Calculated properties

an extra Ir atom in amorphous Sc2O3, charge +1, mean over cells / HSE06 on r2SCAN geometries (remark: not checked against measurements; a learned potential made the glass; a saddle is unconfirmed; a lower path may be missing) / migration barrier over 10 Å from the lowest-energy site: 3.64 eV
gaseous GeMeCl2, name: dichloro(methyl)germanium / binary-encounter-Bethe (BEB) theory on G0W0 levels//ωB97X-D3(BJ) (remark: this method missed its lab check) / maximum total electron-impact ionization cross section: 13.6 Å²
otherwise clean Si0.25Ge0.75(001)-2×1, band of the bend of SiH bonded to two Ge and Si (4 modes per cell) at the reacting site before the step H* + H* → H2(g) (at the two atoms of one dimer (Si-H and Si-H)), cell area 2.5 nm² / rev-vdW-DF2 / harmonic freq. (intensity-weighted avg.): 580 cm⁻¹
Ni$_{2}$Si (Pnma), substitutional Ti impurity at the Ni site (Ti$_{\mathrm{Ni}}$), most stable of the symmetry-inequivalent sites, chemical-potential limits from the pure elements or the onset of spontaneous vacancies, other compounds neglected / RPBE on r2SCAN geometries (remark: not checked against measurements) / defect formation energy of dissolved Ti, Ni-rich chemical potentials, bulk Ti reference: 0.19 eV / defect formation energy of dissolved Ti, Si-rich chemical potentials, bulk Ti reference: -0.58 eV
Si_3≡C• defect near the interface of SiO$_{2}$ on the polar faces of 4H-SiC, 0.8 Å into the 4H-SiC from interface 2, the C face, (000-1), of 4H-SiC against SiO2, total charge +1, reaction: among the atoms of C-H + H in a bond of the channel, a step that breaks C-H and Si-H and forms C-H and C-Si / HSE06 (remark: one path at one site in one model; the products have a lower arrangement; this method missed its lab check) / ΔE = E$_{final}$ − E$_{initial}$: 0.04 eV
OH-terminated α-Al$_{2}$O$_{3}$(1-102) with terminal and bridging OH densities of 4.1 and 4.1 nm⁻², respectively, surface Al atom (bonded to 5 O, and to O of the adsorbate; 1.7 Å below the adsorbate-free surface's top heavy atom) beside intact adsorbed MeOH, adsorbate coverage of 0.82 per nm² / r2SCAN ΔSCF on r2SCAN+rVV10 geometries / XPS chemical shift of Al 2p3/2 from the substrate component: 0.24 eV / Al 2p3/2 initial-state shift vs. the substrate line: 0.04 eV / final-state contribution to the Al 2p3/2 core-level shift relative to the substrate peak: 0.20 eV
•Si≡Si3 defect near the Al$_{2}$O$_{3}$/Si(001) interface, 0.5 Å into the Si from interface 2, the lower (001) face of Si against Al2O3, total charge 0, reaction: Si-H + H2O → Si-OH + H2 / RPBE (remark: one path at one site in one model; not checked against measurements) / E(TS) w.r.t. isolated passivated site (q = 0) + gas-phase H$_{2}$O: 1.90 eV / energy of the final state with respect to the neutral passivated site alone and a free H$_{2}$O molecule: -0.10 eV
free-standing single layer of 1T-PtSe$_{2}$ with one adsorbed silicon atom / HSE06 (remark: depends on the cell's size; the same atoms are lower as another defect; not checked against measurements) / binding energy of the free neutral atom to the sheet (positive if bound): 3.41 eV
bare RuAl(110), ordered monolayer of the amine C8H19N (R-NH2 → RNH2*, R = octyl), 5.32 molecules per nm², 2 per cell / rev-vdW-DF2 (remark: this kind of calculation missed its lab check; r2SCAN+rVV10's magnetism here may be an artefact) / film thickness from the topmost atom of the uncoated substrate to the topmost atom of the monolayer, ignoring hydrogen: 11.8 angstrom
attack of HF$_{2}$⁻ on SiF$_{3}$-OAl(OH)$_{2}$(H$_{2}$O) (a cluster representing aluminum silicate) that breaks the Si–O bond in water, 1 M etchant, 3 more waters treated explicitly, associative channel / ωB97M-V/SMD//B3LYP-D4 (remark: this method missed its lab check; in ωB97M-V/SMD it lies below a neighboring minimum, so is no barrier from that side; includes the metal's uptake of water; the metal may hold too few waters; forms with a further bridge, which can be much lower, were left out) / ΔG(TS2, 2 H transfers) vs. separated reactants at 25 °C: -26.2 kJ mol⁻¹
the reaction TiF2* → TiF* + F* on Al-terminated γ-TiAl(110) precovered with 17.5 Al per nm², 1.37 nm² cell / optB88-vdW//rev-vdW-DF2 (remark: this method puts whole depositions too far uphill) / reaction energy relative to isolated adsorbed species, without coadsorbate interactions: 0.08 eV
Si$_{0.5}$Ge$_{0.5}$(100)-(2×1) with the dangling bond of every dimer atom saturated by one Cl, Cl atom (in CH3AlCl; bonded to Al) of reacted AlMe2Cl (split into CH3AlCl2 (with Cl from the slab, on Cl) and CH3 (on Si)), adsorbate coverage of 0.82 per nm² / r2SCAN ΔSCF on r2SCAN+rVV10 geometries (remark: not checked against measurements; one random arrangement of the alloy; other products may be lower) / core-level Cl 2p3/2 binding-energy shift relative to Cl bonded to Al in gaseous AlMe2Cl: -1.13 eV / initial-state part of the Cl 2p3/2 shift (relative to Cl bonded to Al in gaseous AlMe2Cl): 0.21 eV / final-state (screening) part of the Cl 2p3/2 shift (relative to Cl bonded to Al in gaseous AlMe2Cl): -1.34 eV
2H-AlN, Si-B pair (Si$_{\mathrm{Al}}$–B$_{\mathrm{Al}}$), charge 0, spin 1/2, about C1 symmetry, nucleus: Al with 4 N at 1.88 to 1.93 Å, 2.48 Å from the atom with the most spin / DD-PBE0 on HSE06 geometries / quadrupole coupling constant C$_{Q}$(²⁷Al): -2.32 MHz / N↑ − N↓ in the atom's Voronoi cell: 0.068 electrons
α-quartz SiO2(10-10) with 7.6 vicinal silanols per nm², after adsorbing 6.1 HF per nm², 1.31 nm² surface cell / r2SCAN+rVV10 / avg. Bader partial charge prior to modification, surface Si binding 1 added F: 3.36 e / Q$_{Bader}$ (mean, after modification) of surface Si bonded to 1 added F: 3.37 e / initial mean bond distance to back-bonded O neighbours, intact bonds, for surface Si that takes up 1 added F: 1.616 angstrom / final mean length of surviving Si–O back bonds at surface Si coordinated by 1 added F: 1.607 angstrom
the product complex of the gas-phase silylation NbCp(CO)4 + SiH4 → Nb(SiH3)(CO)4 + CpH, singlet / ωB97M-V//ωB97X-D3(BJ) (remark: not checked against measurements) / relative enthalpy at 298 K (vs. separated reactants): 104.7 kJ mol⁻¹
a single Ni adatom on Ta(110) under 1.5% of biaxial compression / RPBE (remark: not checked against measurements) / hopping diffusion barrier E$_{hop}$ along the lowest-barrier direction: 0.447 eV